Computed values

Task: estimate the hybrid DFT (HSE06) result for vanadium at the chromium position in K2MgH4Cr2O10 (P-1, No. 2) (substitution level 1/6).
Answer: a-axis lattice constant 5.732 Å, unit cell dimension b 6.473 Å, unit-cell parameter c 7.637 Å, average distance from the dopant site to its 4 nearest neighbors 1.710 Å and change in cell volume per atom 0.761 %

Q: What does HSE06+D3(BJ) give for U2SO3Cl4 (R3m)?
A: The bulk elastic modulus is 27 GPa.

Task: estimate the DFT (PBEsol) result for neutral Pt_Y in CaYPt2 (P4/mmm, No. 123) (32-atom cell, μi = μi(pure element)).
Answer: defect formation enthalpy ΔHf 2.57 eV

Q: What does DFT-LDA give for Ti2NbSi6 (C222, No. 21) (remark: doubtful: it includes the strain energy of another functional's geometry)?
A: The ΔEf is -0.65 eV per atom.

Task: estimate the mBEEF result for Mg4Rh2Ag3 (P-3m1, No. 164).
Answer: ΔEf -0.37 eV per atom

Q: What does HISS give for the (11-20) surface of InVSe2 (P-6m2) (9.8 Å film) (remark: doubtful: it includes the strain energy of another functional's geometry)?
A: The γ_surf is 0.55 J m⁻².

Q: What does DFT (PBEsol) give for the (110) surface of ZrCu2In (Fm-3m) (9.0 Å film)?
A: The work function is 4.53 eV.

Q: What does MACE-MPA-0 (machine-learned potential) give for Ta2WMo3N4 (P4mm, No. 99)?
A: The ΔEf is -0.57 eV per atom.

Task: estimate the hybrid DFT (HSE06) result for Cd2InSbO6 (R3, No. 146).
Answer: calculated largest energy gap near the Fermi level 2.382 eV and calculated occupied-unoccupied gap 2.382 eV

Q: What does BLYP give for the (110) surface of CoPd4Al5 (P4/mmm, No. 123) (slab thickness = 8.5 Å)?
A: The total magnetic moment per atom is 0.02 μB/atom.

Q: What does hybrid DFT (HSE06) give for Sn substituting for Al in Al6Ge5 (R-3c) (1 in 24)?
A: The calculated largest energy gap near the Fermi level is 0.610 eV and the calculated occupied-unoccupied gap is 0.000 eV.

Task: estimate the DFT (r2SCAN) result for neutral As_P in Al2PAs (R-3m, No. 166) (32-atom cell, μi = μi(pure element)).
Answer: defect formation enthalpy ΔHf 0.27 eV